Crystal  Symmetry  Theory  ΔH_f [eV/atom]
AgW₃  P2/m  PET-OMAD-S (machine-learned potential)  0.44
InN₄Y₃  R3̄m  r2SCAN meta-GGA  -1.51